Simulation summary

[r²SCAN+D3(BJ)-ATM] BaSrSi8O18 (space group P312) (remark: doubtful: it includes the strain energy of another functional's geometry): E_mix (ref. BaSi4O9 and SrSi4O9, both P-6c2) = 1.690 meV/atom